Simulation summary

r²SCAN run on Ba₄Mg₅La (space group P4/mmm), (110) face, 11.8 Å thick film finished: mean distance to the closest neighbouring atom = 3.523 angstrom, slab thickness between the outermost nuclei = 9.641 angstrom, shortest interatomic distance = 3.259 angstrom
r²SCAN run on ZrRh₈Sb₂ (space group Immm), (001) face, 12.1 Å thick film finished: mean distance to the closest neighbouring atom = 2.648 angstrom, slab thickness between the outermost nuclei = 10.42 angstrom, shortest interatomic distance = 2.609 angstrom
r²SCAN run on TiPd₂Au₄ (space group C2/m), (100) face, 4.5 Å thick film finished: mean distance to the closest neighbouring atom = 2.715 angstrom, slab thickness between the outermost nuclei = 3.598 angstrom, shortest interatomic distance = 2.683 angstrom
HSE06 run on Mg₂Zn₃S₅ (space group Imm2), (100) face, 7.7 Å thick film finished: mean distance to the closest neighbouring atom = 2.312 angstrom, slab thickness between the outermost nuclei = 6.160 angstrom, shortest interatomic distance = 2.262 angstrom
r²SCAN run on TiV₃ (space group Cmcm), (001) face, 8.4 Å thick film finished: mean distance to the closest neighbouring atom = 2.409 angstrom, slab thickness between the outermost nuclei = 6.407 angstrom, shortest interatomic distance = 2.324 angstrom
r²SCAN run on NbRh₂Zn (space group I4/mmm), (100) face, 4.0 Å thick film finished: mean distance to the closest neighbouring atom = 2.600 angstrom, slab thickness between the outermost nuclei = 2.468 angstrom, shortest interatomic distance = 2.556 angstrom
r²SCAN run on Nb₂RuAl₃ (space group P6₃/mmc), (101̄0) face, 8.9 Å thick film finished: mean distance to the closest neighbouring atom = 2.619 angstrom, slab thickness between the outermost nuclei = 7.705 angstrom, shortest interatomic distance = 2.487 angstrom
r²SCAN run on MoIr₂Co (space group I4/mmm), (100) face, 3.8 Å thick film finished: mean distance to the closest neighbouring atom = 2.562 angstrom, slab thickness between the outermost nuclei = 1.821 angstrom, shortest interatomic distance = 2.561 angstrom
r²SCAN run on HfNi2Te3 (space group C2/m), (110) surface, 11.2 Å film finished: mean distance to the closest neighbouring atom = 2.550 angstrom, slab thickness between the outermost nuclei = 11.49 angstrom, shortest interatomic distance = 2.420 angstrom
PBEsol run on Ag5In2Sn2 (space group P-1), (010) surface, 5.1 Å film finished: mean distance to the closest neighbouring atom = 2.811 angstrom, slab thickness between the outermost nuclei = 3.258 angstrom, shortest interatomic distance = 2.768 angstrom
r²SCAN run on rhombohedral Ni3Se2 (space group R32), (0001) surface, 19.0 Å film finished: mean distance to the closest neighbouring atom = 2.349 angstrom, slab thickness between the outermost nuclei = 18.04 angstrom, shortest interatomic distance = 2.313 angstrom
PBEsol run on SrZrPt₂, (110)-oriented film, around 10 Å in thickness, indices relative to the ordered structure's axes, outermost Sr exchanged for Ba finished: mean distance to the closest neighbouring atom = 2.807 angstrom, distance between the outermost atomic planes = 8.366 angstrom, substituent–host nearest-neighbor distance in the film = 3.381 angstrom
HSE06+D3 run on NbSe₂Cl₂ (space group P1̄), 2D form, layer count 2 finished: mean distance to the closest neighbouring atom = 2.457 angstrom, distance between the outermost atomic planes = 11.05 angstrom, mean interlayer spacing ⟨d⟩ = 6.714 angstrom
HSE06 run on Na2ThAs2 (space group P-3m1), (10-11) surface, 10.3 Å film finished: mean distance to the closest neighbouring atom = 2.808 angstrom, slab thickness between the outermost nuclei = 9.603 angstrom, shortest interatomic distance = 2.682 angstrom
r²SCAN run on MnNiF₆ (space group R3̄), (112̄0) face, 7.4 Å thick film finished: mean distance to the closest neighbouring atom = 1.800 angstrom, slab thickness between the outermost nuclei = 7.426 angstrom, shortest interatomic distance = 1.719 angstrom
PBEsol run on InSbTe₂ (space group R3m), (112̄0) face, 6.4 Å thick film finished: mean distance to the closest neighbouring atom = 2.890 angstrom, slab thickness between the outermost nuclei = 4.223 angstrom, shortest interatomic distance = 2.786 angstrom